Calculated properties

According to r²SCAN, lithium platinate (C2/m, no. 12) has a B<sub>0</sub> of 117 GPa.